Compound	Case	Theory	Remark	Piezoelectric stress constant e33 [C/m²]	Piezoelectric stress constant e31 [C/m²]	Piezoelectric stress constant e32 [C/m²]	Piezoelectric stress constant e15 [C/m²]	Piezoelectric stress constant e24 [C/m²]
O-deficient orthorhombic Pca2_1 HfO2 with uncompensated vacancies on 1.56% of the O sites	Hf32O63 cell, single-domain (111) film at 0% equibiaxial strain, index 1 for the long axis and 3 for the direction of polarization with respect to fluorite	r2SCAN	not checked against measurements	-1.37	-1.70	-1.42	-0.26	0.63
polar Pca2₁ Hf0.5Zr0.5O2 containing Ca on 9.38% of cation sites together with compensating O-site vacancies on 4.69% of O sites	fully relaxed, one Zr15Hf14Ca3O61 special quasirandom structure (SQS), single-domain, x_1 along the long axis and x_3 along P, with P referenced to fluorite	r2SCAN	not checked against measurements; the polar phase is strongly distorted; a more distorted form of the stress-free polar phase is lower	-0.77	0.70	-2.34	0.17	0.53